Bi3Ca5 (P63/mcm), Ge substituting for Bi (Ge_Bi), 1 of 12 replaced by PBEsol => substitutional energy 0.62 eV
Sn3Zn5Sr2 (Cmm2), Ca substituting for Sr (Ca_Sr) (next to 4 Sn and 12 Zn), 1 of 6 replaced by r²SCAN+SOC (remark: doubtful: it includes the strain energy of another functional's geometry) => substitutional energy 0.29 eV
Ti2SiMoC4 (P3m1), N substituting for C (next to 1 Si and 3 Ti), 1 in 16 by PBEsol => substitutional energy -2.92 eV
Sc7YN8 (Pmmm), Al substituting for Sc (Al_Sc) (site 3 of 4), 1 of 14 replaced by HSE06 => substitutional energy 2.68 eV
RhMgSb (F-43m), Sn substituting for Mg (Sn_Mg), 1 of 8 replaced by HSE06 => substitutional energy 0.11 eV
Ni3TiSi8 (R-3m), Co substituting for Ni (Co_Ni) (site 2 of 2), 1 of 12 replaced by r²SCAN+rVV10 => substitutional energy -0.60 eV
SnTaS3Se (P3m1), P substituting for S (P_S) (site 2 of 3), 1 of 12 replaced by r²SCAN+D3(BJ) (remark: doubtful) => substitutional energy 2.04 eV
Sn3HfSe8 (P-1), P substituting for Se (P_Se) (site 1 of 4), 1 of 16 replaced by MS0 (remark: doubtful: it includes the strain energy of another functional's geometry) => substitutional energy 2.17 eV
geikielite (MgTiO3) (R-3), Na substituting for Ti, 1 in 8 by r2SCAN => substitutional energy 11.29 eV
Pt6YB2 (P-31m), Cl substituting for B (Cl_B), 1 of 6 replaced by HSE06 => substitutional energy 1.57 eV
HgCdMgTe3 (Cm), Al substituting for Hg (Al_Hg), 1 of 6 replaced by r2SCAN (remark: doubtful) => substitutional energy 0.05 eV
HgZn2S2Te (P3m1), Se substituting for Te (next to 4 Zn), 1 in 8 by mBEEF (remark: doubtful: it includes the strain energy of another functional's geometry) => substitutional energy -0.60 eV
SrAu3Ag2 (P6/mmm), Li substituting for Au, 1 in 18 by PBEsol => substitutional energy -0.28 eV
CuY6Se3S2 (C2/m), C substituting for S (C_S), 1 of 8 replaced by PET-OMAD-S (machine-learned potential) => substitutional energy 3.44 eV
HfCrCN (Cm), vanadium substituting for Cr, 1 of 8 replaced by r2SCAN => substitutional energy -0.62 eV
Cs2Ba3Cu2Sb2S10 (P-1), P substituting for S (site 1 of 5), 1 in 20 by PBEsol => substitutional energy 1.66 eV
IrLiCs2Br6 (P-3m1), Se substituting for Br (Se_Br), 1 of 18 replaced by PBEsol => substitutional energy 1.82 eV
AlFeGe (P42/mmc), Ni substituting for Fe (Ni_Fe), 1 of 8 replaced by r²SCAN+rVV10 => substitutional energy -0.77 eV
δ-tungsten mononitride, Ag substituting for W (Ag_W), 1 of 18 replaced by r2SCAN => substitutional energy 0.36 eV
ordered InP0.5As0.5 (Cm), Se substituting for P (Se_P) (site 1 of 4), 1 of 8 replaced by PBEsol (remark: doubtful: it relaxed to a cell whose proportions differ from the given one's by over 8%) => substitutional energy 0.02 eV
wurtz-stannite CdCu2SiS4, Hf substituting for Cu (Hf_Cu), 1 of 8 replaced by PBEsol => substitutional energy 1.67 eV
Y2CaO4 (Cmcm), Sr substituting for Y (Sr_Y), 1 of 8 replaced by LDA (remark: doubtful: it includes the strain energy of another functional's geometry) => substitutional energy 4.49 eV
InPdPtLa (P-6m2), Au substituting for Pt (Au_Pt), 1 of 8 replaced by WC (remark: doubtful: it includes the strain energy of another functional's geometry) => substitutional energy 0.42 eV
Zr8C3N4O (R-3m), Ge substituting for C (Ge_C), 1 of 6 replaced by r2SCAN => substitutional energy 3.89 eV